First-principles data

W(110) (clean surface), surface W atom (bonded to H and 10 W, and to C and Si of the adsorbate; 0.1 Å above the adsorbate-free surface's top heavy atom) beside reacted SiMe3(NHSiMe3) (split into C5H16NSi2 (on W) and CH3 (on W)), coverage 0.88 per nm² / r²SCAN on r²SCAN+rVV10 geometries (remark: other products may be lower) / W Bader charge (ground state) 0.12 e / atoms-in-molecules (AIM) charge on W with the core vacancy present and its charge counted -0.49 e